{"formula": "orthorhombic tridymite (SiO2)", "sg": "C2221", "case": "(110) surface, 8.7 Å thick film", "xc": "DFT (LDA)", "remark": "doubtful: it includes the strain energy of another functional's geometry", "surface energy [J m-2]": 0.97, "experiment": "SiO2 (phase not stated): mean surface energy = 0.287 J/m² (surface free energy in vacuo)"}
{"formula": "W2Se3S", "case": "As substituting for S in a sheet, 25% As", "xc": "DFT (LDA)", "remark": "doubtful", "net magnetic moment of the simulation cell (spin only) [μ_B]": 0.000, "largest local magnetic moment (spin contribution) [μ_B]": 0.000}
{"formula": "GeSi4C", "sg": "P3m1", "xc": "PET-OMAD-S (machine-learned potential)", "C44 [GPa]": 51.98, "polycrystalline Poisson's ratio ν (Hill average)": 0.261, "H_V (empirical estimate) [GPa]": 8.655, "longitudinal sound velocity v_l (polycrystalline) [km s⁻¹]": 7.426, "shear sound speed (polycrystalline) [km s⁻¹]": 4.222, "θ_D from the mean sound velocity [K]": 543.9}
{"formula": "SnGe5N8", "sg": "R-3m", "xc": "DFT-PBE", "calculated largest gap near E_F [eV]": 1.029, "calculated ε(lowest unoccupied) − ε(highest occupied) [eV]": 1.029}